Computed values

Ni1 Pd1 Si2 (Pmn2_1) by GGA-PBEsol -> ΔE_f -0.56 eV per atom
Co1 Ni1 Pd2 Si4 (P2_1/m), (2,2) superlattice by optB88-vdW -> average DOS within approximately ±0.4 eV of the Fermi level 0.278 states/eV per atom
WSTe, sheet, two layers, turned 180°, S over W by LDA -> adhesion energy between the two layers 0.354 J m⁻²
Au1 Lu1 Sn1 (P6_3mc) by LDA -> average DOS within approximately ±0.4 eV of the Fermi level 0.161 states/eV per atom